DFT results

In2AlAs2Sb in Imm2, (010) surface, 6.4 Å film by r²SCAN => surface energy γ 0.64 J/m²
silver (Ag) in R-3m, (0001) surface plane, t_film = 14.6 Å by PBEsol (remark: doubtful: it includes the strain energy of another functional's geometry) => surface energy γ 0.98 J/m² [experiment: Ag (Fm-3m): mean surface energy = 1.14 J/m² (crystal-vapor)]
MoCrC2 in P-3m1, (10-10) surface, 4.9 Å film by PBE (remark: doubtful: it includes the strain energy of another functional's geometry) => surface energy γ 2.21 J/m²
Al6Cu2Ru(10-10) slab in P-3m1, t_film = 7.1 Å by r²SCAN (remark: doubtful: it includes the strain energy of another functional's geometry) => surface energy γ 1.60 J/m²
gamma-Nb4N3 in I4/mmm, (100) surface, 6.5 Å film by PET-OMAD-S (machine-learned potential) => surface energy γ 1.50 J/m²
ditantalum silicide (Ta2Si) in I4/mcm, (101) surface plane, t_film = 9.7 Å by revPBE (remark: doubtful: it includes the strain energy of another functional's geometry) => surface energy γ 2.42 J/m²
Ru2SrAs2(100) slab in I4/mmm, t_film = 4.2 Å by PBEsol => surface energy γ 1.52 J/m²
tin disulfide (SnS2) in Fd-3m, (001) surface plane, t_film = 7.8 Å by r²SCAN => surface energy γ 0.39 J/m²
NbWSi4 in P21/m, (010) surface, 9.1 Å film by LDA (VWN) (remark: doubtful: it includes the strain energy of another functional's geometry) => surface energy γ 2.44 J/m²
Pd4Ni2Si3 in Amm2, (010) surface, 5.3 Å film by r²SCAN => surface energy γ 1.98 J/m²
magnesium silicon nitride (MgSiN2) in P3m1, (11-20) surface plane, t_film = 6.2 Å by PET-OMat-S+D3(BJ) (machine-learned potential) => surface energy γ 1.38 J/m²
L10 CuNi(110) slab, t_film = 7.0 Å by PBEsol => surface energy γ 2.23 J/m²